DFT results

| Compound | Symmetry | Case | Functional | Remark | Energy of substitution [eV] |
|---|---|---|---|---|---|
| anti-CdI2-type dititanium oxide | - | F_O, sublattice concentration 1/9 | r2SCAN+rVV10 | - | 2.15 |
| cubic Rb2LiInF6 | Fm-3m, no. 225 | Sr_Rb, sublattice concentration 1/8 | PBEsol+D3(BJ) | doubtful: it includes the strain energy of another functional's geometry | -0.61 |